First-principles data

Q: What does learned potential, on a structure that it relaxed and DFT didn't give for the (103) surface of OsIr in P4/mmm (slab: large)?
A: The MLIP adsorption energy of N (MLIP-relaxed structure, no DFT relaxation) is -0.95 eV, the MLIP adsorption energy of O (MLIP-relaxed structure, no DFT relaxation) is -0.20 eV and the ΔΔE_ads(N − O) with both relaxation and energies from a machine-learning interatomic potential and no DFT relaxation is -0.74 eV.

Task: estimate the learned potential, on a structure that it relaxed and DFT didn't result for the La2NiCu2(010) surface in Cmcm, #63.
Answer: MLIP adsorption energy of N (MLIP-relaxed structure, no DFT relaxation) -1.19 eV